Compound, Functional, Remark, Result
amorphous SiBaAlPOx (Si:Ba:Al:P = 68:16:10:6), r²SCAN+rVV10, a learned potential made the glass, density 2.96 g/cm³
amorphous Ge40Ti27Ga25Ta8 oxide, r²SCAN+rVV10, a learned potential made the glass, density 4.482 g/cm³; Young's modulus 72.056 GPa; mean coordination of the cations 4.628; mean bond length 1.849 Å; formation energy -2.308 eV/atom
amorphous Ge27As25Te29Se19, r²SCAN+rVV10, a learned potential made the glass, density 4.999 g/cm³; Young's modulus 23.950 GPa; mean coordination 2.800; mean bond length 2.539 Å; formation energy 0.004 eV/atom
amorphous HfSrOx (Hf:Sr = 57:43), r²SCAN+rVV10, a learned potential made the glass, density 7.11 g/cm³
amorphous WPbTeOx (W:Pb:Te = 40:36:24), r²SCAN+rVV10, a learned potential made the glass, density 7.09 g/cm³
amorphous Co55B22Al18Sc5, r2SCAN meta-GGA, a learned potential made the glass, density 6.58 g/cm³
amorphous As38Sb23Te39, r²SCAN+rVV10, a learned potential made the glass, density 5.58 g/cm³
amorphous Si57Sr35Al8 oxynitride with 36% N, r²SCAN+rVV10, a learned potential made the glass, density 3.48 g/cm³
amorphous SiAlOx (Si:Al = 92:8), a learned potential, -, density 2.193 g/cm³; number density 65.857 atoms/nm³; mean coordination of the cations 3.992
"amorphous Sb–Se–S (58 at.% Sb, 27 at.% Se and 15 at.% S)", r²SCAN+rVV10, a learned potential made the glass, density 5.346 g/cm³; Young's modulus 24.575 GPa; mean coordination 2.713; mean bond length 2.713 Å; formation energy -0.079 eV/atom
amorphous Zr87Hf13 oxide, r²SCAN+rVV10, a learned potential made the glass, density 6.07 g/cm³
amorphous Ca50Si50 oxynitride with 36% N, r²SCAN+rVV10, a learned potential made the glass, density 2.941 g/cm³; Young's modulus 95.885 GPa; mean coordination of the cations 5.004; mean bond length 2.131 Å; formation energy -2.511 eV/atom